When Al₃As₂Sb (P3m1, No. 156) is calculated with DFT-PBEsol (remark: doubtful), the static ε_r is 12.5.
When AlB₄N₃P₂ (Imm2, No. 44) is calculated with DFT-PBEsol (remark: doubtful), the static ε_r is 11.5.
We ran DFT-PBEsol on La2Sn2S3OCl2 (Pm) (on the lattice of La2Pb2S3OCl2) and found that its static ε_r is 11.7.
We ran DFT-PBEsol on BaAl2Se2Te2 (Cccm) (+2% uniaxial strain along [100]) and found that its static ε_r is 10.3.